DFT results

crystal; symmetry; case; functional; remark; mean electron effective mass [electron masses]; observed
KAsN2; Fd-3m; -; DFT (r2SCAN); -; 0.25; -
naphthalene (C10H8); -; -; DFT (LDA); doubtful; 3.86; -
ordered Mg0.4Zn0.6S0.4Te0.6; R3m; -3% strain along the [1-100] axis, no transverse cell relaxation; DFT (r2SCAN); -; 0.23; -
gadolinium pyrosilicate (Gd2Si2O7); C2/m; -; HSE12; -; 0.53; -
AlBiSe; Pnma; -; WC; -; 0.38; -
MgAt2; P-3m1; -; MVS; -; 0.46; -
CrTeBr; R3m; -; rVV10; -; 0.74; -
Cu2HgTiS4; I-42m; under uniaxial strain of +0.75% in the [100] direction; DFT (r2SCAN); -; 0.66; -
β-tungsten trioxide; Pbcn; -; DFT (r2SCAN); doubtful; 0.40; WO3 (P21/c): electron mass 0.9 m_e (298 K, approximate value)
ordered PbCd0.5Zn0.5Se2; Pm; -; DFT (r2SCAN); -; 0.50; -
K2PuCl6; P-3m1; -; DFT-PBEsol; doubtful: the gap is so narrow that the bands may be inverted; 2.85; -
KTlBa2Br6; R3; -; DFT-PBEsol; -; 1.33; -